{"compound": "gas-phase reaction CuCp(CO) → CuCp + CO", "method": "a collision-limit estimate on ωB97M-V//PBE0-D3(BJ)", "remark": "not checked against measurements; unsure, as CCSD(T) disagrees", "upper-bound log10 k(p→∞) at 200 °C, with k in s⁻¹": -1.1, "upper-bound log10 k(p→∞) at 300 °C, with k in s⁻¹": 2.2, "upper-bound log10 k(p→∞) at 400 °C, with k in s⁻¹": 4.6}
{"compound": "the gas-phase reaction Mg(SiMe3)2 → Mg(SiMe3) + SiMe3", "method": "a collision-limit estimate on ωB97M(2)//PBE0-D3(BJ)", "remark": "not checked against measurements", "upper-bound log10 k(p→∞) at 200 °C, with k in s⁻¹": -5.9, "upper-bound log10 k(p→∞) at 300 °C, with k in s⁻¹": -1.6, "upper-bound log10 k(p→∞) at 400 °C, with k in s⁻¹": 1.5}